* tetragonal TaNi4Al5 (space group No. 123), (110) face, 6.0 Å thick film: HSE06 calculated band gap 0.0 eV
* tetragonal Ta3VW4 (space group No. 123): HSE06 calculated band gap 0.0 eV